Simulation summary

HSE06@PBE predicts that orthorhombic rubidium gold oxide RbAuO₂ (#63) (+2.4% isotropic strain within the (001) plane) has a calculated band gap of 3.4 eV.
DFT-PBE gives orthorhombic HfSi₂O₆ (#21) a calculated band gap of 4.9 eV.
HSE03 predicts that cubic potassium niobium oxide KNbO₃ (#221) (uniaxial strain ε = +1.2% along [111]) has a calculated band gap of 2.5 eV.
DFT-PBE gives rhombohedral Al₆C₃N₂ (#166) a calculated band gap of 0.0 eV.
revPBE+D3(BJ) gives AgAlSeTe (Cc) (-3.6% biaxial strain in the (001) plane, other dimensions held) a calculated band gap of 1.3 eV.
PBE+D3(BJ) predicts that rhombohedral gold lithium oxide AuLi₇O₄ (#166) has a calculated band gap of 2.6 eV.
HSE06@PBE predicts that GeSi3O8 (P321) (P321 order with 12% unlike pairs) has a calculated band gap of 5.8 eV.
DFT-PBE gives monoclinic ordered Mg₀.₃₇₅Zn₀.₆₂₅S (#6) a calculated band gap of 2.5 eV.
GLLB-SC gives orthorhombic ordered Hf₀.₂₅Zr₀.₂₅Ti₀.₅O₂ (#21) (+2% isotropic strain within the (100) plane) a calculated band gap of 4.4 eV.
LAK predicts that L12-ordered AuNi₃ has a calculated band gap of 0.0 eV.
rev-vdW-DF2 predicts that Cd2PtZn (P4/mmm) has a calculated band gap of 0.0 eV.
DFT-HSE06 gives antiperovskite Ca3PbO (Pm-3m) a calculated band gap of 0.4 eV.